DFT results

free-standing (001) slab of tetragonal (P42/nmc) HfO₂ with 6 cation layers, indexed on a 3.6 × 3.6 × 5.2 Å cell, with 2 H2O taken up on each face per 25 Å² cell
functional: r2SCAN+rVV10
remark: not checked against measurements; the film left that phase as it relaxed, and what it became depends on the search; sensitive to the arrangement of H
mean d(cation–H₂O) for H₂O bonded to 1 cation on the face with lower E_vac: 2.40 Å
average Bader charge of H₂O bonded to 1 cation on the surface with the lower vacuum level: 0.01 e

slab model of the orthorhombic Pca21 Hf₀.₅Zr₀.₅O₂ (011) surface (free-standing, 8 cation layers), polar axis c, Hf and Zr in alternate planes, with 2 H2O taken up on each face per 37 Å² cell
functional: r2SCAN+rVV10
remark: not checked against measurements; it may have no barrier to the lower form; only metastable
⟨d(M–H₂O)⟩ for H₂O bound to 1 cation on the P+ face: 2.31 Å
mean net charge from Bader analysis of H₂O with 1 cation neighbour on the polarisation's positive face: 0.01 e